{"compound": "Ba2Mg4Te5S", "space_group": "C2", "method": "mBEEF", "remark": "doubtful: it includes the strain energy of another functional's geometry", "alloy formation enthalpy from the Immm parent compounds BaMg2S3 and BaMg2Te3 [meV per atom]": 18.83}